Simulation summary

r2SCAN+D3(BJ) run on rhombohedral ClHSZr (R3m) finished: unit cell dimension a = 3.497 Å, c-axis lattice parameter = 19.17 Å, volumetric mass density = 3.920 g/cm3, nearest-neighbor distance averaged over all atoms = 2.311 Å, mean separation ⟨d⟩ between sulfur and its 6 closest neighbors = 2.600 Å
r2SCAN run on orthorhombic BaO₂Rh (Cmcm) finished: unit cell dimension a = 5.767 Å, b-axis length = 9.348 Å, c-axis lattice parameter = 5.005 Å, volumetric mass density = 6.701 g/cm3, nearest-neighbor distance averaged over all atoms = 2.198 Å